Computed values

We ran HSE06 at r2SCAN's lattice on a boron atom occupying a carbon lattice site neighboring a phosphorus atom occupying a silicon lattice site in 4H-silicon carbide (4H polytype, charge 0, C3v symmetry, atom: the defect's B, with 1 P and 3 Si as neighbours) and found that its Einstein frequency along the stiffest axis (all other atoms fixed) is 825 1/cm.